Computed values

Calculations on NbRuSb in F$\bar{4}$3m (keeping the NbCoSb lattice) with MACE-MPA-0 (machine-learned potential) (remark: without LO-TO splitting) yield a highest Γ-point phonon frequency of 274 1/cm.
With DFT (LDA), we obtain for ScYN$_{2}$ in P4/mmm (remark: without LO-TO splitting) a highest Γ-point phonon frequency of 541 1/cm.
Calculations on SnSi3C4 in P-43m with MACE-MPA-0 (machine-learned potential) (remark: without LO-TO splitting) yield a highest Γ-point phonon frequency of 790 1/cm.
With DFT-PBEsol, we obtain for CdZnSSe in R3m (+1% biaxial strain in the (0001) plane) (remark: without LO-TO splitting) a highest Γ-point phonon frequency of 273 1/cm.
With DFT-PBEsol, we obtain for ordered Sc$_{0.25}$Ga$_{0.25}$Al$_{0.5}$N in Pm (remark: without LO-TO splitting) a highest Γ-point phonon frequency of 713 1/cm.
Calculations on Al$_{3}$PAs$_{2}$ in Cmc2$_{1}$ with GFN1-xTB (tight binding) (remark: without LO-TO splitting) yield a highest Γ-point phonon frequency of 405 1/cm.
With PET-OMat-S (machine-learned potential), we obtain for Ba$_{2}$HfO$_{4}$ in I4/mmm (uniaxial strain ∥ [001]: -1%) (remark: without LO-TO splitting) a highest Γ-point phonon frequency of 539 1/cm.
With PET-OMat-S (machine-learned potential), we obtain for MgZn3O4 in Pmm2 (-3% biaxial strain in the (001) plane, other dimensions held) (remark: without LO-TO splitting) a highest Γ-point phonon frequency of 583 1/cm.